Simulation summary

WNbInN4 in #143 was studied in r²SCAN (remark: the magnetic order is undecided), where its magnetic moment equals 0.00 μ_B/atom.
Ge2S3F2 in #15 was studied in r2SCAN+rVV10, where its magnetic moment equals 0.00 μ_B/atom.
CoSr5P4 in #36 was studied in r²SCAN, where its mean atomic volume equals 29.2 A^3/atom.
Fe2CuCsSe4 in #37 was studied in HSE, where its calculated E_gap equals 1.97 eV.